Calculated properties

orthorhombic AlPt<sub>4</sub>Sc<sub>2</sub>Ge (space group Amm2, no. 38), neutral Al<sub>Pt</sub> (next to 1 Al, 2 Ge, 4 Pt and 4 Sc), 24-atom host supercell by HISS => DOS near E<sub>F</sub> (about ±0.4 eV) 0.238 states/eV per atom
Ba2N2At (space group C2/c) by PET-MAD-S 1.6 (machine-learned potential) => isotropic shear modulus μ (Hill approximation) 17.34 GPa, Young's modulus (Voigt–Reuss–Hill average) 44.01 GPa, VRH Poisson's ratio 0.269, longitudinal sound velocity v<sub>l</sub> (polycrystalline) 3.031 km s⁻¹, polycrystalline transverse sound velocity 1.703 km s⁻¹, Θ<sub>D</sub> (elastic) 184.8 K
monoclinic Hg<sub>4</sub>Ag<sub>5</sub>P<sub>8</sub>Cl<sub>5</sub> (space group C2/m, no. 12) by mBEEF => computed largest energy gap near the Fermi level 1.340 eV, computed HOMO-LUMO gap 1.340 eV
orthorhombic ordered Cd<sub>0.75</sub>Zn<sub>0.25</sub>Se<sub>0.5</sub>Te<sub>0.5</sub> (space group Pmm2, no. 25), neutral Zn<sub>Cd</sub> (site 3 of 3), supercell size: 32 atoms, reference: pure elements by HSE06 => formation enthalpy -0.05 eV
Nb5W4Al (space group P4/mmm), neutral Nb vacancy (next to 4 Al, 6 Nb and 4 W), 40-atom cell, from the pure elements by PBEsol => formation enthalpy 2.65 eV
tetragonal GaInCdSiAs<sub>4</sub> (space group I-4, no. 82) by HSE06 => theoretical density 5.255 g/cm^3, mean nearest-neighbour distance 2.445 Å, lattice constant a 5.903 Å, length of lattice vector c 11.33 Å, average distance between In and its 4 nearest neighbours 2.634 Å, average distance between Ga and its 4 nearest neighbours 2.467 Å
(001) monoclinic PtNi<sub>2</sub>F<sub>8</sub> surface (space group C2/m, no. 12), thickness t = 4.2 Å by HSE06 (remark: not the ground state) => mean nearest-neighbour distance 1.933 Å, vertical distance between the film's topmost and bottommost nuclei 2.356 Å, minimum distance between any two atoms 1.911 Å
rhombohedral ordered Rb<sub>2</sub>Se<sub>0.5</sub>Te<sub>0.5</sub> (space group R-3m, no. 166) by PET-MAD-S 1.6 (machine-learned potential) => isotropic shear modulus μ (Hill approximation) 6.30 GPa, Young's modulus (Voigt–Reuss–Hill average) 16.35 GPa, single-crystal elastic constant C11 21.38 GPa, single-crystal elastic constant C12 9.24 GPa, single-crystal elastic constant C13 9.66 GPa, single-crystal elastic constant C33 21.09 GPa
α-GaAgO<sub>2</sub>, Pd<sub>Ga</sub>, sublattice concentration 1/7 by MS1 => net magnetic moment of the simulation cell (spin only) 0.926 μB, largest local magnetic moment (spin contribution) 0.532 μB
CaLaAuZn (space group F-43m), (110) surface, 5.2 Å film by HSE06 => electron work function 2.86 eV
MgTi2C (space group R-3m), neutral Mg-on-Ti antisite, 28-atom cell, from the pure elements by HSE06 (remark: doubtful: it includes the strain energy of another functional's geometry) => formation enthalpy 1.96 eV
tetragonal Zn<sub>2</sub>SnCdTe<sub>4</sub> (space group I-4, no. 82), In<sub>Cd</sub>, sublattice concentration 1/4 by HSE06 (remark: doubtful) => substitutional energy 1.06 eV
(100) orthorhombic InCuS<sub>2</sub> surface (space group Pnma, no. 62), thickness t = 19.2 Å by HSE06 => valence band maximum below the vacuum level 6.47 eV; vs experiment: InCuS2 (I-42d): ionisation energy = 5.05 eV
(110) orthorhombic HgCu<sub>2</sub>SiS<sub>2</sub>Se<sub>2</sub> surface (space group Fmm2, no. 42), thickness t = 5.6 Å by PBEsol => conduction band minimum below the vacuum level 4.96 eV
Mg2YSnN (space group P4/mmm), neutral Y vacancy, 30-atom cell, from the pure elements by r²SCAN+SOC => formation enthalpy 4.70 eV
tetragonal TaLaO<sub>4</sub> (space group I4<sub>1</sub>/a, no. 88) by rMS-RPBEl (remark: doubtful: it includes the strain energy of another functional's geometry) => formation energy per atom -3.08 eV per atom